orthorhombic CdMg3S2Se2 (No. 35), +1.5% equibiaxial strain in (001) by GGA-PBE → energy relative to the unstrained structure 1.542 meV atom⁻¹, direction-averaged in-plane stress σip (positive for tension) 0.646 GPa